Computed values

[DFT (PBEsol)] ε-TiO, palladium on the titanium site (Pd(Ti)) (6-fold site), 1 in 18: substitution energy E_sub = 5.53 eV
[hybrid DFT (HSE06)] AlAgZr2 [P4/mmm, tetragonal], zinc on the aluminum site (Zn(Al)), 1 in 8 (remark: doubtful: it includes the strain energy of another functional's geometry): substitution energy E_sub = 0.62 eV
[DFT (PBEsol)] Y3Zn9Al2 [C2/m], Ge substituting for Al, 1 in 4: substitution energy E_sub = 0.00 eV
[OFR2] Sn2Au2CuAg [C2/m, monoclinic], indium on the silver site (In(Ag)), 1 in 6 (remark: doubtful: it includes the strain energy of another functional's geometry): substitution energy E_sub = 0.14 eV
[hybrid DFT (HSE06)] orthorhombic MgGeN2 [Pna21], Pd substituting for Ge, 1 in 8 (remark: doubtful: it includes the strain energy of another functional's geometry): substitution energy E_sub = 6.07 eV
[rev-vdW-DF2] In2Ni4Sr [I4/mcm, tetragonal], tin on the indium site (Sn(In)), 1 in 8 (remark: doubtful: it includes the strain energy of another functional's geometry): substitution energy E_sub = -0.02 eV
[r²SCAN+rVV10] GeSb4S7 [P-3m1, trigonal], silver on the germanium site (Ag(Ge)), 1 in 4 (remark: doubtful): substitution energy E_sub = 0.16 eV
[r²SCAN+rVV10] Co7IrSi8 [R3, rhombohedral], manganese on the cobalt site (Mn(Co)) (site 3 of 3), 1 in 14 (remark: doubtful: it includes the strain energy of another functional's geometry): substitution energy E_sub = 0.69 eV